First-principles data

Within rev-vdW-DF2, Mo(CH2CHCH2)Cp(CO)2 adsorbed on Mo(110) (remark: this method missed its lab check) is found to have an E_ads (negative if bound) of -5.17 eV and an E_f (vs. Mo(s), CH4(g), H2O(g), H2(g)) of 7.32 eV.
Within r²SCAN+rVV10, AlMe3 adsorbed on Si(100)-(2×1), with one OH and one H on each dimer, and every OH on the same side of the row (coverage 0.85 × 10¹⁴ cm⁻², molecular state) (remark: not checked against measurements; counts from the monomer, though the vapour can be largely dimers; at best metastable, as a reacted form is lower in r2SCAN+rVV10) is found to have an adsorption energy E_ads (negative = exothermic) of -1.30 eV.
Within r²SCAN+rVV10//rev-vdW-DF2, surface-bound SiCl4 on silicon-terminated Mo5Si3(110) (remark: the same calculation in rev-vdW-DF2 missed its lab check) is found to have an E_ads (negative if bound) of -0.43 eV and a formation energy referenced to gas-phase HCl, SiH4 and H2 of -3.75 eV.
SiHCl3 adsorbed on the Co (0001) facet was studied in r²SCAN+rVV10//rev-vdW-DF2 (remark: the same calculation in rev-vdW-DF2 missed its lab check; some starts fell apart, so it may be short-lived), where its E_ads (negative if bound) equals -0.52 eV and its formation energy referenced to gas-phase HCl, SiH4 and H2 equals -3.06 eV.
Within RPBE//rev-vdW-DF2, HI/δ-Ni2Si(100) (Ni-terminated, axes b < a < c) (remark: the same calculation in rev-vdW-DF2 missed its lab check) is found to have an E_ads (negative if bound) of -0.33 eV.
Within r²SCAN+rVV10, Ti(NMe2)4 adsorbed on hydroxylated hexagonal La2O3(0001), with 10.0 OH per nm² (coverage 0.83 × 10¹⁴ cm⁻², molecular state) (remark: not checked against measurements; one of several forms of this termination; the surface is metastable, as it has a lower form) is found to have an adsorption energy E_ads (negative = exothermic) of -1.26 eV.
Within rev-vdW-DF2//r²SCAN+rVV10, CHF3 adsorbate on a bare β-Ga2O3(010) slab (coverage 0.73 × 10¹⁴ cm⁻², molecular state) (remark: not checked against measurements; the surface is metastable, as it has a lower form) is found to have an adsorption energy E_ads (negative = exothermic) of -0.44 eV.
adsorbed PCl3 on the NH-terminated TiN(111) surface, with NH groups occupying all of the next N positions (coverage 1.08 × 10¹⁴ cm⁻², molecular state) was studied in vdW-DF2 (remark: not checked against measurements; an idealized termination), where its adsorption energy E_ads (negative = exothermic) equals -0.44 eV.
dicobalt hexacarbonyl tert-butylacetylene adsorbed on chlorinated monoclinic HfO2(-111), with 2.3 terminal Cl and 6.9 bridging Cl per nm² (coverage 0.76 × 10¹⁴ cm⁻², molecular state) was studied in rev-vdW-DF2//r²SCAN+rVV10 (remark: not checked against measurements), where its adsorption energy E_ads (negative = exothermic) equals -0.68 eV.
Within rev-vdW-DF2, SiH4 adsorbed on bare θ-TaN(0001), ending in Ta (coverage 1.12 per nm², intact) (remark: the same calculation in r2SCAN+rVV10 missed its lab check; the surface is metastable, as it has a lower form; at best metastable, as a reacted form is lower in r2SCAN+rVV10) is found to have an adsorption energy E_ads (negative = exothermic) of -2.88 eV.
SiMe3(NEt2) adsorbed on α-cristobalite SiO2(101) with 2.4 OSiMe3 and 2.4 OH per nm² (coverage 0.61 × 10¹⁴ cm⁻², molecular state) was studied in HSE06-D3//r²SCAN+rVV10 (remark: not checked against measurements; one of several forms of this termination), where its adsorption energy E_ads (negative = exothermic) equals -0.60 eV.
Within r²SCAN+rVV10, atomic H adsorbed on β-Si3N4(0001) with 6.0 F and 6.0 NH per nm² (0.67/nm² coverage) (remark: not checked against measurements) is found to have an adsorption energy E_ads (negative = exothermic) of -0.10 eV and an adsorption energy relative to ½ H2 of 2.23 eV.
Within RPBE//rev-vdW-DF2, NiCp2 adsorbed on Ni/Si-terminated NiSi(111) precovered with 1.9 (Cp) per nm² (slab cell with a surface area of 1.54 nm²) (remark: the same calculation in rev-vdW-DF2 missed its lab check on clean surfaces) is found to have an E_ads (negative if bound) of -0.13 eV and an adsorption energy relative to that on the clean surface (positive = destabilized) of 0.54 eV.
iPrOH adsorbed on Ge(100)-(2×1), with one H on each dimer atom (coverage 0.78 × 10¹⁴ cm⁻², molecular state) was studied in HSE06-D3//r²SCAN+rVV10 (remark: not checked against measurements), where its adsorption energy E_ads (negative = exothermic) equals -0.40 eV.
Within HSE06-D3//r²SCAN+rVV10, atomic F adsorbed on AlN(0001), with NH2 on three in four of the top Al atoms and NH3 on the rest (1.00/nm² coverage) (remark: not checked against measurements; the slab has an unscreened polarization field) is found to have an adsorption energy E_ads (negative = exothermic) of -2.04 eV and an adsorption energy relative to ½ F2 of -1.27 eV.
a single I atom bound to the Co/Si-terminated CoSi(100) slab already bearing 7.7 O adatoms per nm² (slab cell with a surface area of 1.17 nm²) was studied in r²SCAN+rVV10//rev-vdW-DF2 (remark: the same calculation in rev-vdW-DF2 missed its lab check on clean surfaces; the surface itself rearranges; the energy of spin polarization is rev-vdW-DF2's; the layer rearranges into a lower form than its reference; the layer has a lower arrangement that the search missed; the slab's lower magnetic state isn't used), where its E_ads (negative if bound) equals -2.95 eV and its adsorption energy relative to that on the clean surface (positive = destabilized) equals -0.16 eV.
Al/Rh-terminated RhAl(110) with adsorbed CH3 was studied in optB88-vdW//rev-vdW-DF2 (remark: the same calculation in rev-vdW-DF2 missed its lab check), where its E_ads (negative if bound) equals -1.83 eV and its formation energy relative to CH4(g) and H2(g) equals 0.58 eV.
surface-bound Al(CH3)3 on aluminum-terminated Al3Ti(110) was studied in RPBE//rev-vdW-DF2 (remark: the same calculation in rev-vdW-DF2 missed its lab check; some starts fell apart, so it may be short-lived), where its E_ads (negative if bound) equals -0.05 eV and its energy of formation from Al(s), CH4(g) and H2(g) equals 2.06 eV.
MoCl5 adsorbed on Si-terminated tetragonal MoSi2(112) was studied in RPBE//rev-vdW-DF2 (remark: the same calculation in rev-vdW-DF2 missed its lab check; some starts fell apart, so it may be short-lived), where its E_ads (negative if bound) equals -1.91 eV and its energy of formation from Mo(s), HCl(g) and H2(g) equals -2.40 eV.
Within r²SCAN+rVV10//rev-vdW-DF2, RhF4 adsorbed on Si-terminated MnP-type RhSi(011) (axes b < a < c) (remark: the same calculation in rev-vdW-DF2 missed its lab check) is found to have an E_ads (negative if bound) of -6.35 eV and an energy of formation from Rh(s), HF(g) and H2(g) of -1.48 eV.
the Si-terminated TiSi(210) slab with CH3NCH2 adsorbed (bulk axes b < c < a) was studied in optB88-vdW//rev-vdW-DF2 (remark: the same calculation in rev-vdW-DF2 missed its lab check), where its E_ads (negative if bound) equals -1.66 eV and its formation energy referenced to gas-phase CH4, NH3 and H2 equals 1.39 eV.
TiCl4 adsorbed on a free monolayer of MoS2 (coverage 0.72 per nm², intact) was studied in rev-vdW-DF2//r²SCAN+rVV10 (remark: not checked against measurements), where its adsorption energy E_ads (negative = exothermic) equals -0.40 eV.
Within RPBE-D3//r²SCAN+rVV10, Co2(CO)8 bound to hydroxylated α-Al2O3(0001), areal density of bridging OH 15.3/nm² (coverage 0.73 × 10¹⁴ cm⁻², molecular state) (remark: not checked against measurements) is found to have an adsorption energy E_ads (negative = exothermic) of -0.61 eV.
Within RPA@PBEsol//r²SCAN+rVV10, the TMCS/Cu(111) adsorption system with a bare substrate surface (coverage 1.14 × 10¹⁴ cm⁻², molecular state) (remark: not checked against measurements) is found to have an adsorption energy E_ads (negative = exothermic) of -0.27 eV.
Within r²SCAN+rVV10, CO2 adsorbed on amorphous InGaZnO4 with 6.9 OH per nm² (coverage 0.86 per nm², intact) (remark: not checked against measurements; one small patch, and a learned potential made the glass; the surface is metastable, as it has a lower form; at best metastable, as a reacted form is lower in r2SCAN+rVV10; a bond of the surface opens) is found to have an adsorption energy E_ads (negative = exothermic) of -0.86 eV.
Within vdW-DF2, H adatom on a bare RuO2(110) slab (0.85/nm² coverage) (remark: the same calculation in r2SCAN+rVV10 missed its lab check) is found to have an adsorption energy E_ads (negative = exothermic) of -3.43 eV and an adsorption energy relative to ½ H2 of -0.98 eV.
NEt3 adsorbed on bare monoclinic WO3(001) (coverage 0.92 × 10¹⁴ cm⁻², molecular state) was studied in r²SCAN+rVV10, where its adsorption energy E_ads (negative = exothermic) equals -0.87 eV.
Ru(cymene)(tmm) adsorbed on Ru(0001) precovered with 10.1 H per nm² (1.59 nm² cell, cymene: p-cymene, tmm: trimethylenemethane) was studied in rev-vdW-DF2 (remark: this method missed its lab check on clean surfaces; the search may have missed a lower arrangement of the layer), where its E_ads (negative if bound) equals -1.22 eV and its adsorption energy relative to that on the clean surface (positive = destabilized) equals 0.57 eV.
C2H6 on the bare MgO(100) surface (coverage 0.71 × 10¹⁴ cm⁻², molecular state) was studied in RPBE-D3//r²SCAN+rVV10, where its adsorption energy E_ads (negative = exothermic) equals -0.33 eV.
Within RPBE-D3//r²SCAN+rVV10, SiH(NMe2)3 adsorbed on a free sheet of graphene (coverage 0.77 per nm², intact) (remark: not checked against measurements) is found to have an adsorption energy E_ads (negative = exothermic) of -0.57 eV.
TaCl5 on the hydroxylated (001) facet of anatase-phase TiO2 carrying 4.7 terminal OH groups per nm² (coverage 0.78 × 10¹⁴ cm⁻², molecular state) was studied in RPBE-D3//r²SCAN+rVV10 (remark: not checked against measurements; the real surface's reconstruction is left out), where its adsorption energy E_ads (negative = exothermic) equals -1.33 eV.
Within RPA@PBEsol//r²SCAN+rVV10, AlCl3 adsorbed on GaN(0001) with NH2 on 3/4 of the top Ga atoms and NH3 on the remaining 1/4 (coverage 0.95 × 10¹⁴ cm⁻², molecular state) (remark: not checked against measurements; the slab has an unscreened polarization field; counts from the monomer, though the vapour can be largely dimers) is found to have an adsorption energy E_ads (negative = exothermic) of -1.62 eV.